Calculated properties

AgO4I (100) in I-42m, no. 121, 7.8 Å thick film
functional: r2SCAN
ionization energy: 6.73 eV

GaNb4Se8 in F-43m, no. 216, Te replacing Se (3-fold site), with 12.5% tellurium
functional: PBEsol
remark: doubtful
density of states within about 0.4 eV of the Fermi energy: 0.470 states/eV per atom

Bi3Sb3Se4Te5, atomically thin sheet
functional: LDA
remark: doubtful
ionization energy: 5.33 eV

SnSiGe2 in R3m, no. 160
functional: PBE
density of states within about 0.4 eV of the Fermi energy: 0.072 states/eV per atom

CoRhAl4 (11-20) in R-3m, no. 166, 8.1 Å thick film
functional: PBE
density of states within about 0.2 eV of the Fermi energy: 0.466 states/eV per atom

SnSiO4 in Pmn21, (100) surface, 6.0 Å film
functional: PBE
surface energy: 0.52 J/m2

Cs2SnBr2I4 in Imm2, no. 44
functional: PET-OMat-S (machine-learned potential)
ΔHf: -1.17 eV atom⁻¹

Ga3As2Bi (100) in I-4m2, no. 119, 4.2 Å thick film
functional: PBE
average nearest-neighbor distance: 2.488 Å
vertical distance between the film's topmost and bottommost nuclei: 4.417 Å
shortest interatomic distance: 2.426 Å

InGaAl8P10 in Pm, no. 6
functional: PBE
remark: doubtful
electron effective mass m*: 0.35 m0

TaSiC2 (11-20) in R3m, no. 160, 8.0 Å thick film
functional: PBE
work function φ: 3.88 eV

Al2In3GaTe2Se4, atomically thin sheet
functional: HSE06@PBE
remark: doubtful
E_vac − E_CBM: 3.78 eV

CsRbNaScF6 in F-43m, no. 216
functional: PBEsol
static dielectric constant κ: 8.9